DFT results

When HgZnTe2 (P3m1) (P3m1 order with 17% unlike pairs) is calculated with PBE+D3 (remark: doubtful: it includes the strain energy of another functional's geometry), the formation enthalpy is -0.22 eV/atom.